| Compound | Symmetry | Theory | Remark | Result |
|---|---|---|---|---|
| wolframite-type scandium niobate | No. 13 | r²SCAN | - | Sc 3d electron count per atom (filled states) 1.1; centre of gravity of the occupied Sc 3d states with respect to the top of the valence band -2.60 eV; Nb 4d electron count per atom (filled states) 2.5; centre of gravity of the occupied Nb 4d states with respect to the top of the valence band -3.45 eV; O 2p electron count per atom (filled states) 4.9; centre of gravity of the occupied O 2p states with respect to the top of the valence band -2.03 eV |
| BaIr2Al9 | No. 191 | r²SCAN | - | real part of the dielectric function at 633 nm 18; imaginary part of the relative permittivity at 633 nm 30 |
| RbNaUBr6 | No. 163 | r2SCAN+U | - | total magnetic moment per atom 0.22 μ_B/atom |
| Zr4C2Sb | No. 63 | r²SCAN | - | DOS at EF 0.29 per eV per atom |
| V5W4Al | P4/mmm | r²SCAN | - | theoretical density 11.7 g/cm³ |
| CsTmS2 | No. 166 | r2SCAN+rVV10 | 4f levels left out | energy above the convex hull 0.0 meV per atom; theoretical density 5.49 g/cm³ |
| Nb3V2W2 | No. 12 | r²SCAN | - | unscreened plasma energy of the conduction electrons 6.20 eV; unscreened plasma energy (minimum over polarisation directions) 5.02 eV; lowest-energy plasmon 22.38 eV; Q_LSP (−ε′/ε″) at 633 nm 0.11; solar energy absorption of an opaque layer 34 %; VLT (10 nm film) 18 % |
| CaPa(PO4)2 | P-1 | r²SCAN | - | O 2p electron count per atom (filled states) 5.0; centre of gravity of the occupied O 2p states with respect to the top of the valence band -5.67 eV |
| LiCoAsO4 (lithium cobalt arsenate) | No. 62 | HSE06 | - | calculated direct gap Eg^dir 3.94 eV |
| Ti4AuGeC2 | P-6m2 | r²SCAN | - | plasma energy 3.03 eV; rms band velocity at the Fermi level 2.72 ×10⁵ m/s; product of electrical resistivity ρ and carrier mean free path λ 17.3 ×10⁻¹⁶ Ω m²; min. plasma freq. 2.57 eV; ħω_p (max) 3.24 eV; ρλ product along the best axis 16.0 ×10⁻¹⁶ Ω m² |
| HfRuRhZn | No. 47 | r²SCAN | - | mean Bader atomic volume of hafnium 12.1 Å3; mean Bader atomic volume of ruthenium 18.1 Å3; mean Bader atomic volume of rhodium 18.0 Å3; mean Bader atomic volume of zinc 11.9 Å3 |
| Sc8CoAl2 | No. 71 | r²SCAN | - | mean Bader atomic volume of scandium 15.0 Å3; mean Bader atomic volume of cobalt 34.8 Å3; mean Bader atomic volume of aluminum 38.5 Å3 |